{"compound": "Ga2LaH2", "space_group": "P-3m1", "method": "Boltzmann equation in r2SCAN", "fractional contribution of intermode tunnelling to κ_ph at room temperature from the phonon Boltzmann equation in r2SCAN [%]": 2.02, "mean phonon Γ/ω at room temperature (r2SCAN BTE) [%]": 6.96}